First-principles data

[r²SCAN] As2SO6 (P21212) (remark: signs depend on the cell's orientation): SHG coefficient d14 = 1.05 pm/V
[r²SCAN] half-Heusler titanium nickel tin (remark: signs depend on the cell's orientation): SHG coefficient d14 = -23.5 pm/V
[r²SCAN] Ag4ZrSe4 (I-42m) (remark: signs depend on the cell's orientation): SHG coefficient d14 = 27.6 pm/V
[r²SCAN] BaZnSnF6 (P3) (remark: signs depend on the cell's orientation): SHG coefficient d33 = -0.74 pm/V, SHG coefficient d31 = 0.19 pm/V, SHG coefficient d11 = -0.12 pm/V, SHG coefficient d22 = 0.11 pm/V
[r²SCAN] ScRhTe (F-43m) (remark: signs depend on the cell's orientation): SHG coefficient d14 = -438 pm/V
[r²SCAN] AgAsO2 (C2) (remark: signs depend on the cell's orientation): SHG coefficient d16 = 2.21 pm/V, SHG coefficient d23 = 1.60 pm/V, SHG coefficient d22 = 1.17 pm/V, SHG coefficient d14 = 1.06 pm/V
[r²SCAN] SrInAlF6 (P312) (remark: signs depend on the cell's orientation): SHG coefficient d22 = 1.26 pm/V
[r²SCAN] orthorhombic silver aluminate (remark: signs depend on the cell's orientation): SHG coefficient d33 = -13.1 pm/V, SHG coefficient d32 = 3.36 pm/V, SHG coefficient d31 = 2.52 pm/V
[r²SCAN] YCuS2 (P212121) (remark: signs depend on the cell's orientation): SHG coefficient d14 = 2.86 pm/V
[r²SCAN] KNa2CuO2 (I4mm) (remark: signs depend on the cell's orientation): SHG coefficient d33 = -0.40 pm/V, SHG coefficient d31 = -0.27 pm/V
[r²SCAN] W2MoTe6 (P3m1) (remark: signs depend on the cell's orientation): SHG coefficient d22 = 7.27 pm/V, SHG coefficient d33 = 3.67 pm/V, SHG coefficient d31 = -1.08 pm/V
[r²SCAN] P-copper tungsten sulfide (remark: signs depend on the cell's orientation): SHG coefficient d14 = 8.85 pm/V
[r²SCAN] SrLaSbTe (R3m) (remark: signs depend on the cell's orientation): SHG coefficient d22 = 23.2 pm/V, SHG coefficient d33 = 12.8 pm/V, SHG coefficient d31 = -7.90 pm/V
[r²SCAN] Li7SbO6 (R3) (remark: signs depend on the cell's orientation): SHG coefficient d33 = 0.60 pm/V, SHG coefficient d22 = -0.36 pm/V, SHG coefficient d31 = 0.14 pm/V, SHG coefficient d11 = 0.12 pm/V
[r²SCAN] K2ThF6 (P-62m) (remark: signs depend on the cell's orientation): SHG coefficient d11 = -0.42 pm/V
[r²SCAN] ZnAl2SeS3 (P1) (remark: signs depend on the cell's orientation): SHG coefficient d32 = -0.48 pm/V, SHG coefficient d22 = -0.31 pm/V, SHG coefficient d16 = -0.10 pm/V, SHG coefficient d12 = -0.08 pm/V